Simulation summary

r2SCAN+rVV10 run on a-Si3N4 slab terminated by NH2 (4.3 nm⁻²) and NH (4.3 nm⁻²), reaction NH2* + butanal → N=C4H8* + H2O, 1.16 nm² cell (remark: its edge-sharing tetrahedra may be unusually reactive; one patch of a glass that a learned potential made; the slab has a lower form) finished: d_C-N (new bond, product state) = 1.27 Å, d_H-N (new bond, product state) = 1.01 Å